Calculated properties

At the ωB97M-V//r2SCAN+rVV10 level, the reaction O-H* + HfCp2Cl2 → O-Hf(C5H5)Cl2* + CpH (HfCp2Cl2 = dichlorobis(cyclopentadienyl)hafnium) at a full inhibitor layer of bis(dimethylamino)dimethylsilane (bound by SiMe2(NMe2)2 + H* → SiC4H12N* + C2H7N; 1.7 per nm²) on a-HfO₂ slab with 6.7 surface OH per nm² (cell footprint 1.19 nm²) (remark: not checked against measurements; includes a rearrangement of the surface; one patch of a glass that a learned potential made) shows a reaction energy before product desorption, relative to the separated reactants of -0.75 eV and a ΔE_rxn (separated reactants → separated products) of -0.17 eV.
According to rev-vdW-DF2, F–P bond cleavage in adsorbed PF, leaving F* and P*, on tetragonal MoSi₂(112) with Si termination (remark: not checked against measurements; the surface itself rearranges) has an energy change of the surface reaction, each species adsorbed on its own of -1.84 eV.
At the rev-vdW-DF2 level, the reaction N2* → 2 N* on Co/Si-terminated CoSi(100) precovered with 15.4 Si per nm² (1.17 nm² of surface per periodic cell) (remark: not checked against measurements; the surface itself rearranges) shows an energy change of the surface reaction, each species adsorbed on its own of -2.59 eV.
According to HSE06-D3(BJ)//r2SCAN+rVV10, the reaction C2H2(g) → C2H2* (addition to dangling bonds; one C atom bonds to each site) at two neighbouring rebonded atoms at a step's foot (bare Si and bare Si) on stepped Si(001)-(2×1) with rebonded SB steps, H-terminated except at the reaction site (cell cross-section 4.73 nm² parallel to the surface) (remark: not checked against measurements) has an E_rxn (product vs. separated reactants) of -3.41 eV.
According to RPBE//rev-vdW-DF2, the dissociation of Al(acac)Cl* into Al(acac)* and Cl* on Al/Rh-terminated RhAl(110) (acac: acetylacetonate) (remark: this method puts whole depositions too far uphill) has an energy change of the surface reaction, each species adsorbed on its own of -0.68 eV.
According to optB88-vdW//r2SCAN+rVV10, the reaction [C4H11O3Si]* + Mo(CO)6 → [C4H11O3Si]Mo(CO)5* + CO at a full inhibitor layer of butyltrihydroxysilane (bound by Si(nBu)(OH)3 + NH2* → SiC4H11O3* + NH3; 3.4 per nm²), less one molecule per cell, on amorphous Si3N4 with 4.3 NH2 and 4.3 NH per nm² (1.16 nm² cell) (remark: not checked against measurements; its edge-sharing tetrahedra may be unusually reactive; one patch of a glass that a learned potential made; the reference layer relaxed to a lower form; the separated products may be too high; the slab has a lower form) has a ΔE_rxn (separated reactants → separated products) of 0.12 eV.
At the rev-vdW-DF2 level, O atom transfer from adsorbed cyclo[C(CH₂CH₃)(O)CHCHCHCH] to the Ru(101̄5) surface to leave adsorbed EtCp (remark: not checked against measurements) shows an energy change of the surface reaction, each species adsorbed on its own of -1.41 eV.
At the rev-vdW-DF2 level, the reaction CNC(CH3)NCHO* → CNC(CH3)NCO* + H* on Ir(111) (remark: not checked against measurements) shows an energy change of the surface reaction, each species adsorbed on its own of -0.24 eV.